Calculated properties

With rev-vdW-DF2, we obtain for Co(CO)4 on the Co/Si-terminated (100) surface of CoSi at an initial H coverage of 12.8 atoms nm⁻² (1.17 nm² cell) (remark: the layer rearranges into a higher form than its reference, and a lower one may exist; it may split as it lands) a shortest bond from adsorbate Co to surface Co of 2.62 Å, a shortest bond from adsorbate Co to surface Si of 2.65 Å, a shortest bond from adsorbate C to surface Co of 1.81 Å, a shortest bond from adsorbate C to surface Si of 2.36 Å, a shortest bond from adsorbate O to surface Si of 1.83 Å and a longest Co-C bond length within the adsorbate of 1.82 Å.